Simulation summary

crystal & system & theory & remark & initial-state O 1s binding-energy shift (relative to its element's mean in the defect-free film) [eV] & initial-state O 1s binding-energy shift (relative to the same atom without the defect) [eV] \\
\hline
a-InGaZnO4 (low density, 5.24 g/cc) & O atom (bonded to 1 In, 1 Ga and 1 Zn; 3.79 Å from the defect) at interstitial H (charge -1; as H on metal; nearest metals In at 1.8 Å, In at 1.9 Å, Zn at 2.8 Å, Zn at 3.0 Å and Zn at 3.3 Å) & r2SCAN & not checked against measurements; a learned potential made the glass; usually not the lowest form at this charge; includes a lasting rearrangement of the glass; without the cell's charged background, about 0.2 eV higher per unit of positive charge; with the core hole its sign may differ & -0.47 & -0.07 \\